Computed values

We ran RPBE//rev-vdW-DF2 on the reaction Ir(CH2CHCHCH2)(Cp)* → Ir(Cp)* + CH2CHCHCH2* on Ir(111) precovered with 7.4 O per nm² (simulation cell of 1.61 nm² in the surface plane) (remark: DFT didn't follow the whole path; the reactant is unbound in this method, so this means little) and found that its activation barrier relative to the adsorbed reactant is 0.99 eV. When Si–Si bond scission in Si(OH)₃-Si(OH)₃ (Si cluster model) by aqueous OH⁻ (3 added explicit waters, c(etchant) = 1 mol/L, along the associative path) is calculated with ωB97M-V/C-PCM//B3LYP-D4 (remark: this method missed its lab check; the change with temperature is unreliable; B3LYP-D4 and ωB97M-V disagree, so the saddle may be misplaced), the log10 of the per-bond transition state theory rate in s⁻¹ at 80 °C in 1 M etchant is 6.1. When the aqueous cleavage of the Si-O bond of SiF3-OSi(OH)3 (a cluster model of SiO2) by HF2⁻ (2 further explicit waters, etchant at 1 mol/L, associative path) is calculated with r2SCAN-D4/SMD//B3LYP-D4 (remark: this method missed its lab check), the free energy of the product complex with respect to the isolated reactants at 25 °C is -52.1 kJ/mol. When an O atom (bonded to 2 In and 1 Zn; to 3 In and 1 Zn without the defect; 2.74 Å from the defect) at an O vacancy (charge 0; the missing O was bonded to 4 In; nearest metals In at 1.4 Å, In at 2.1 Å, In at 2.2 Å, In at 2.5 Å and In at 3.8 Å) in a-In–Ga–Zn–O with cation ratio In:Ga:Zn = 10:1:1 is calculated with HSE06 on r2SCAN geometries (remark: such values missed their lab check; a learned potential made the glass; it may ionize in a larger cell), the ¹⁷O quadrupolar coupling constant C_Q is -3.56 MHz. When antimony incorporated on the selenium sublattice in ordered GeSe₀.₂₅S₀.₇₅ (space group #2) (alloy with ordered site occupancies) is calculated with HSE06 hybrid DFT (remark: not checked against measurements), the (+1/0) level relative to the valence band maximum is 0.10 eV, the (+1/0) level's depth below the conduction band minimum is 1.53 eV, the (0/-1) level relative to the valence band maximum is 0.47 eV and the (0/-1) level's depth below the conduction band minimum is 1.17 eV. We ran RPBE//rev-vdW-DF2 on HCOOH* → CHOH* + O* on Ru(0001) precovered with 5.9 Cl/nm² (simulation cell of 1.02 nm² in the surface plane) (remark: an adsorbed state may be short-lived) and found that its reverse activation barrier from the separately adsorbed products is 0.85 eV. We ran harmonic transition-state theory on r2SCAN+rVV10//rev-vdW-DF2 on the elementary step Si₃H₈* → SiH₃SiH₂* + SiH₃* over Co/Si-terminated CoSi(100) at an iPr-dad precoverage of 0.6 per nm² (1.56 nm² cell, iPr-dad: 1,4-diisopropyl-1,4-diazabutadiene) (remark: the same calculation in rev-vdW-DF2 missed its lab check on clean surfaces' barriers; the slab's lower magnetic state isn't used) and found that its log10 of the reactive sticking coefficient at 300 °C, neglecting site blocking by the layer is 0.0. We ran BEEF-vdW on rev-vdW-DF2 geometries on an ordered monolayer of the carboxylic acid C8H8O2 (R-COOH → RCOO* + ½ H2, R = benzyl) on bare Pt(111) (3.75 molecules per nm², 1 per cell) (remark: not checked against measurements) and found that its per-molecule reaction energy ΔE_r (from the uncoated surface and gaseous reactant, ΔE_r < 0 favorable) is -0.30 eV and its bare-surface work function Φ_0 is 5.92 eV. When an unsupported (112̄0) film with a thickness of 0.64 nm, made of Al₃Ir (space group #194) (3-atomic-layer-thick film) is calculated with RPBE on rescaled r2SCAN geometries, the electronic density of states at the Fermi energy, N(E_F) is 0.385 states/(eV atom). We ran r2SCAN+rVV10 on a slab model of the orthorhombic Pca21 Hf₀.₅Zr₀.₅O₂ (001) surface (free-standing, 6 cation layers) (polar along c, Hf and Zr alternating plane by plane, 1×2 supercell, 2 OH⁻ added to the positive end and 2 H⁺ added to the negative end of the polarization, 2 La replacing Hf and 1 missing O per 53 Å² cell, dopants placed in the outermost cation layer at the positive end) (remark: not checked against measurements; includes a lasting rearrangement of the host) and found that its average change in bond vectors upon doping, cation layer 1 counted from the polarization-positive face is 0.69 Å, its average change in bond vectors upon doping, cation layer 2 counted from the polarization-positive face is 0.25 Å, its average change in bond vectors upon doping, cation layer 3 counted from the polarization-positive face is 0.08 Å, its average change in bond vectors upon doping, cation layer 4 counted from the polarization-positive face is 0.03 Å, its average change in bond vectors upon doping, cation layer 5 counted from the polarization-positive face is 0.01 Å and its average change in bond vectors upon doping, cation layer 6 counted from the polarization-positive face is 0.01 Å. We ran r2SCAN meta-GGA on vacancy-assisted potassium migration in metallic rhodium (Rh) (space group #225) (occupying the Rh lattice site, associated with a missing Rh atom) and found that its Bader charge on K in the most stable configuration is 0.58 e, its K magnetic moment in the lowest-energy configuration is 0 μ_B, its defect relaxation volume in the ground state is 4.6 Å3 and its closest K-Rh contact in the lowest-energy structure is 2.61 Å. We ran r2SCAN+rVV10 on (111)-oriented polar orthorhombic ZrO₂ (space group Pca2_1) between short-circuited (0001)-oriented ruthenium electrodes (6 cation planes thick, hcp Ru strained to fit the film, abrupt single-domain model, polarization counted from cubic fluorite, polarized from bottom to top, with one O vacancy just above cation plane 4 from the bottom (by its place in the cubic fluorite), on a site that is threefold in the bulk, one per 46 Å², neutral cell) (remark: not checked against measurements) and found that its distance from the vacancy to the nearest Zr atom after relaxation is 2.13 Å and its distance from the vacancy to the nearest O atom after relaxation is 2.38 Å. We ran r2SCAN meta-GGA on BAs (F-43m) with a substitutional tin concentration of 2.3×10²¹ cm⁻³ (6.25% of the boron sublattice) (periodic neutral impurities, r2SCAN lattice of the undoped host, spin-orbit coupling neglected) (remark: the same calculation in HSE06 missed its lab check) and found that its Drude effective mass of the dopant-free host with as many conduction electrons, modelled with rigid bands is 0.404 mₑ and its rigid-band unscreened plasma energy of the pristine host at equal electron density is 2.79 eV. When vacancy-assisted rhenium migration in ruthenium aluminide (RuAl) (space group #221) (Re on an Ru site next to an Ru vacancy, the lowest-energy complex having Re shifted to Al's site, μ limits set by elemental references or spontaneous vacancies, other phases excluded) is calculated with RPBE on r2SCAN geometries (remark: the same calculation in r2SCAN missed its lab check; an upper bound; diffusion in real samples may be far faster), the activation energy for diffusion including vacancy formation in the ruthenium-rich limit is 3.61 eV and the activation energy for diffusion including vacancy formation in the aluminum-rich limit is 2.34 eV. When V_Ga near the interface of pseudomorphic Al₀.₅Ga₀.₅N on GaN(0001) (in Al₀.₅Ga₀.₅N, 6.0 Å from interface 2 (GaN (0001̄), N face, against Al₀.₅Ga₀.₅N), 4 N neighbours) is calculated with HSE06 hybrid DFT (remark: one site in one model; this method missed its lab check), the isotropic 14N hyperfine parameter at the most spin-polarized atom in charge state 0 is 10.4 MHz. When zirconium incorporated on the magnesium sublattice in ordered Mg₀.₅Zn₀.₅Se (space group #115) (alloy with ordered site occupancies) is calculated with r2SCAN+rVV10 (remark: the spin is unsure), the unpaired-spin count for q = +2 is 0.0, the unpaired-spin count for q = +1 is 1, the unpaired-spin count for q = 0 is 2, the m_loc(Zr), q = +1, PAW-sphere projection is 0.65 μ_B and the m_loc(Zr), q = 0, PAW-sphere projection is 1.16 μ_B. When the oxidative addition reaction PtCl₂(CO)₂ + Cl₂ → PtCl₄(CO)₂ in the gas phase is calculated with PW6B95-D3(BJ)//ωB97X-D3(BJ) (remark: the same calculation in ωB97M-V missed its lab check on transition metals' reaction enthalpies; the path may end in a higher isomer of the product), the ΔH of reaction at 298 K is -8.5 kJ/mol. We ran r2SCAN meta-GGA on an H atom (neighbours In at 1.75 Å (which has 4 O), In at 2.44 Å (5 O); nearest O at 2.36 and 2.48 Å) at an O vacancy with one H 2.7 Å away (charge -1; as H on metal; the missing O was bonded to 4 In; the metals nearest to the vacant site are In at 1.9 Å, In at 2.3 Å, In at 2.6 Å, In at 2.7 Å and In at 2.8 Å) in a-In–Ga–Zn–O with cation ratio In:Ga:Zn = 3:1:1 (remark: such values missed their lab check, which had only other elements; a learned potential made the glass; it may ionize in a larger cell; metals trap two of the electrons, and in HSE06 such forms are almost never as stable as charge +1) and found that its ²H quadrupole coupling constant C_Q is 0.053 MHz and its EFG asymmetry parameter η is 0.25. We ran HSE06 hybrid DFT on sulfur on a lattice site in cubic diamond (carbon) (spin-polarized, total moment 0 μB at charge state +2 and 1 μB at charge state +1) (remark: such energies were too low in their lab check) and found that its E_em^vert (e⁻ capture, initial q = +2) is 2.41 eV, its vertical optical ionization energy, electron to the conduction band, initial charge state +1 is 3.36 eV, its E_em for hole capture at q = +1 (vertical, if radiative) is 1.94 eV and its vertical optical ionization energy, hole to the valence band, initial charge state +2 is 2.89 eV. When hafnium incorporated on the aluminum sublattice paired with lanthanum incorporated on the aluminum sublattice in α-aluminium oxide (space group #167) (charge +2, spin 1/2, about C1 symmetry, nucleus: La with 11 O at 2.13 to 3.06 Å, part of the defect, 4.13 Å from the atom with the most spin) is calculated with r2SCAN on HSE06 geometries (remark: the isotropic part lacks core polarization), the isotropic hyperfine constant a_iso of ¹³⁹La is 40.4 MHz and the ¹³⁹La dipolar hyperfine term A_dip (A∥ = A_iso + 2A_dip) is 59.1 MHz. When an interstitial Ag in organosilicate glass (SiCOH) with a methyl-to-Si ratio of 1 (total charge 0, sample mean over the set of cells) is calculated with DD-PBE0 on r2SCAN geometries (remark: not checked against measurements; the glass is a bond-switching model), the activation barrier for moving 10 Å from the ground-state site is 0.49 eV. When a C atom (bonded to N and 3 C; C-N 1.52 Å, C-C 1.53 Å) of intact adsorbed SiH2(NHtBu)2 on InGaZnO₄ (amorphous, 6.9 surface OH per nm²) (coverage 0.43 × 10¹⁴ cm⁻²) is calculated with r2SCAN ΔSCF on r2SCAN+rVV10 geometries (remark: its lab check passed, but had no case like this; one small patch, and a learned potential made the glass; the surface is metastable, as it has a lower form; a bond of the surface opens), the E_B(C 1s) (adsorbate-free surface E_vac = 0, calibrated to one experimental line) is 290.96 eV. When acid-promoted Si-C bond cleavage of SiF₃-CH₂NH₂ by H₃O⁺ in aqueous solution, a cluster model for as-deposited and plasma-treated low-k dielectrics (3 additional explicit water molecules, 1 M etchant, associative pathway, not the lowest path found) is calculated with ωB97M-V/C-PCM//B3LYP-D4 (remark: this method missed its lab check), the Gibbs free energy of activation ΔG‡ at 25 °C for the greatest climb from the reactants or any previously reached minimum is 133.2 kJ/mol. We ran G0W0@ωB97X-D3(BJ)//ωB97X-D3(BJ) on gaseous HfCp2H (name: bis(cyclopentadienyl)hydridohafnium) (remark: not checked against measurements) and found that its ionization energy of occupied level 13, counted from the highest, degenerate levels grouped is 38.7 eV and its ionization energy of occupied level 14, counted from the highest, degenerate levels grouped is 39.2 eV.